Si-site N at the Si-core Frank partial dislocation of vacancy character in SiC (No. 186) (4H polytype, Burgers vector 1/4[0001], line along ⟨11-20⟩, fault plane (0001), lowest core structure found, one defect per 12.3 Å of line) was studied in r2SCAN (remark: this method missed its lab check in Si; the core shifts or is rebuilt, so it depends on the defects' spacing), where its segregation energy to the dislocation with EF at VBM + 0.57 eV, sign chosen so that positive means attraction equals 5.71 eV and its segregation energy to the dislocation with EF at VBM + 1.74 eV, sign chosen so that positive means attraction equals 5.81 eV. Mn on Si's site at the 90° Shockley partial in Si (Fd-3m) (Burgers vector 1/6⟨112⟩, line along ⟨110⟩, glide plane (111), core structure: glide set, with the double-period reconstruction, one defect per 15.4 Å of line) was studied in r2SCAN (remark: this method missed its lab check), where its segregation energy to the dislocation with EF at VBM + 0.07 eV, sign chosen so that positive means attraction equals 0.87 eV and its segregation energy to the dislocation with EF at VBM + 0.59 eV, sign chosen so that positive means attraction equals 1.17 eV.